Calculated properties

* In2PBi (R3m): PBEsol lattice constant a 4.427 Å, lattice constant c 22.10 Å, density 6.235 g/cm³, mean distance to the nearest neighbour 2.642 Å, shortest distance from Bi to its first shell of neighbours 2.829 Å, longest distance from Bi to its first shell of neighbours 2.912 Å